DFT results

## Ba$_{2}$Ga$_{4}$SSe$_{3}$Te$_{4}$ (Pm, monoclinic)
PBEsol+D3(BJ) results
remark: doubtful: it includes the strain energy of another functional's geometry
mixing enthalpy with respect to Cccm BaGa$_{2}$Se$_{2}$Te$_{2}$ and Cccm BaGa$_{2}$S$_{2}$Te$_{2}$: -0.438 meV per atom